First-principles data

When Rb$_{4}$RuO$_{5}$ (C2) is calculated with DFT-r2SCAN, the volume per atom is 20.4 Å^3/atom.
When Sr$_{2}$RhO$_{4}$ (I4/mmm) is calculated with DFT-r2SCAN, the E$_{f}$ is -2.20 eV atom⁻¹.
We ran r2SCAN+rVV10 on La$_{2}$AlTe (Cmcm) and found that its crystallographic density D$_{x}$ is 5.60 g/cc, its ΔE vs. competing phases is 36 meV per atom, its cohesive energy E$_{c}$ is 4.80 eV atom⁻¹ and its total density of states (TDOS) at E$_{F}$ is 0.54 per eV per atom.
We ran phonons alone in r2SCAN, at 300 K on Zr$_{2}$BBr$_{2}$ (R$\bar{3}$m) and found that its electron MFP at 300 K from r²SCAN is 8.0 nm.
Experimentally, BeTe (F-43m) has a density of 5.09 g/cm³ (zincblende, calculated (X-ray) density) and a cohesive energy of 661 kJ/mol, or 3.43 eV per atom (heats of formation). When BeTe (F$\bar{4}$3m) is calculated with DFT-r2SCAN, the crystallographic density D$_{x}$ is 5.01 g/cc, the ΔE vs. competing phases is -465 meV per atom and the cohesive energy E$_{c}$ is 3.50 eV atom⁻¹.
When LiNb$_{2}$O$_{5}$ (P1) is calculated with DFT-HSE06, the calculated smallest valence-to-conduction band separation at the same k-point is 1.88 eV, the crystallographic density D$_{x}$ is 4.93 g/cc and the ΔE vs. competing phases is 51 meV per atom.
We ran r2SCAN+rVV10 on KGaSb$_{4}$ (Pnma) and found that its aa component of the lattice thermal conductivity tensor at 300 K (BTE with r2SCAN force constants) is 0.79 W m-1 K-1, its lattice thermal cond. κ$_{latt}$ ∥ b (T = 300 K, r2SCAN, Boltzmann eq.) is 3.37 W m-1 K-1, its lattice contribution to the c-axis thermal conductivity at 300 K from Boltzmann transport theory at the r2SCAN level is 0.73 W m-1 K-1, its phonon MFP at 50% of cumulative κ$_{L}$ at 300 K from the Boltzmann transport equation with r2SCAN is 17.9 nm, its average lattice thermal conductivity κ$_{L}$ at 300 K without isotope scattering (Boltzmann transport equation, r2SCAN) is 1.65 W m-1 K-1 and its four-phonon contribution to the total scattering rate of heat-carrying phonons at 300 K (BTE, r2SCAN) is 13.0 %.
When Nb$_{3}$SBr$_{6}$Cl (P3m1) is calculated with AMSET (on r2SCAN's bands), the electron mobility in the photodiode is 3.5 cm²/(V s) and the hole drift mobility in the photodiode is 1.4 cm²/(V s).
When LiCoSbO$_{4}$ (Imma) is calculated with DFT-r2SCAN (remark: without scattering by spins), the aa component of the lattice thermal conductivity tensor at 300 K (BTE with r2SCAN force constants) is 9.74 W m-1 K-1, the lattice thermal cond. κ$_{latt}$ ∥ b (T = 300 K, r2SCAN, Boltzmann eq.) is 16.08 W m-1 K-1, the lattice contribution to the c-axis thermal conductivity at 300 K from Boltzmann transport theory at the r2SCAN level is 9.70 W m-1 K-1, the average lattice thermal conductivity κ$_{L}$ at 300 K without isotope scattering (Boltzmann transport equation, r2SCAN) is 11.93 W m-1 K-1 and the highest principal lattice thermal conductivity (LTC) at 300 K from an r2SCAN phonon BTE calculation is 16.08 W m-1 K-1.
When the (211) surface of pyrochlore La2Hf2O7 (Fd-3m) is calculated with DFT-r2SCAN, the surface energy σ is 1.88 J/m².
When InSiS$_{3}$ (P$\bar{3}$1m) (bands: hse06, direction: fastest, kelvin: 300, field: 100, length: 50, mass: 0.53, alpha: 0.16) is calculated with ensemble Monte Carlo (on r2SCAN's valleys corrected by HSE06, with an input set by hand) (remark: with an input chosen by hand), the peak electron drift velocity is 0.842 10⁷ cm/s, the electric field to reach 90% of the maximum electron drift velocity is 160 kV/cm, the relative decrease in electron velocity between the peak-velocity field and twice that field is 15 %, the v$_{drift}$ (electrons, F = 100 kV/cm) is 0.52 10⁷ cm/s, the ensemble-averaged electron energy at a field strength of 100 kV/cm is 0.058 eV and the transient electron drift velocity averaged over the initial 50 nm at 100 kV/cm is 0.50 10⁷ cm/s.
We ran DFT-r2SCAN on Sc$_{7}$P$_{3}$(10$\bar{1}$0) (P6$_{3}$mc) and found that its vacuum work function is 3.04 eV.